Computed values

We ran optB86b-vdW on r2SCAN geometries on In on Si's site in Ni3Si (space group Pm-3m) (remark: not checked against measurements) and found that its solution energy (against bulk In and bulk Si) is 1.93 eV.
When Y on Mo's site in MoN (space group Pnma) (rich limits set by the pure elements or spontaneous vacancies, ignoring other compounds) is calculated with optB86b-vdW on r2SCAN geometries (remark: not checked against measurements; the perfect host can distort, which makes this less sure), the solution energy (Mo-rich, Y from bulk Y) is -0.98 eV and the solution energy (N-rich, Y from bulk Y) is -2.06 eV.